First-principles data

Q: What does GGA-PBEsol give for HfNiSi4 (space group P2/c)?
A: The mean Hf-site bond distance (CN = 10) is 2.757 angstrom.

Q: What does GGA-PBE give for W<sub>4</sub>Hf<sub>3</sub>Si<sub>5</sub> (space group Cm, #8)?
A: The mean Hf-site bond distance (CN = 10) is 2.956 angstrom.